DFT results

AgBiCl₆Li₂ (space group R3, no. 146), neutral vacancy on the chlorine sublattice (V_Cl) (site 1 of 2), 30-atom cell, from the pure elements | vdW-DF-cx (remark: doubtful: it includes the strain energy of another functional's geometry) | formation enthalpy: 3.31 eV
Hf3ZrS6Se2 (space group Pm), neutral S interstitial, 24-atom cell, from the pure elements | HSE06+D3(BJ) (remark: doubtful: it includes the strain energy of another functional's geometry) | formation enthalpy: 0.83 eV
Pt9Zn2In (space group P4/mmm), neutral Pt vacancy (site 2 of 4), 24-atom cell | WC | DOS within ~0.4 eV of E_F: 0.766 states/eV per atom
Al₄Co₂Mn (space group R-3m, no. 166) | DFT-r2SCAN | length of lattice vector a: 4.073 Å | cell parameter along the c axis: 19.34 Å
Ti4InN2S (space group Amm2) | WC | computed energy band gap: 0.00 eV
Pt3S2Se2Te2 (space group Cm) | DFT-r2SCAN (remark: doubtful: it includes the strain energy of another functional's geometry) | formation enthalpy: -0.39 eV per atom
Ge₂LaMgPd₂, slab model of the (10-10) surface, about 8 Å thick (on the ordered crystal's own axes), with Pt for the outermost Pd | DFT-PBEsol | DOS within ~0.2 eV of E_F: 0.454 states/eV per atom
F₄MgMn (space group C2/c, no. 15), (110) surface plane, 9.2 Å film | DFT-HSE06 | conduction band minimum below the vacuum level: 2.00 eV